Computed values

According to optB88-vdW//rev-vdW-DF2, the reaction Ru(chd)* → Ru(cyclo[CH2CHCHCHCHCH])* + H* on Ru(10-11) (chd: 1,3-cyclohexadiene) (remark: this method puts whole depositions too far uphill) has a ΔE_rxn (species adsorbed separately) of -0.51 eV.
According to optB88-vdW//rev-vdW-DF2, the reaction CHCCH* + O* → CHCC* + OH* on Mo(111) (remark: not checked against measurements) has a ΔE_rxn (species adsorbed separately) of 0.38 eV.
At the r2SCAN+rVV10 level, the reaction O-H* + (O)2Hf(NEtMe)2* → (O)3Hf(NEtMe)* + HNEtMe (later ligand exchange; following O-H* + Hf(NEtMe)4 → O-Hf(NEtMe)3* + HNEtMe and then O-H* + O-Hf(NEtMe)3* → (O)2Hf(NEtMe)2* + HNEtMe; the grafted Hf is bonded to two O of the surface) on amorphous SiO2 with 4.1 OH/nm² (surface supercell of 1.45 nm²) (remark: not checked against measurements; may be largely strain; one patch of a glass that a learned potential made) shows a net reaction energy to the desorbed, separated products of 0.26 eV, a ΔE(ads. products), pre-desorption reaction energy of -0.85 eV and an energy of desorption of the gaseous product of 1.11 eV.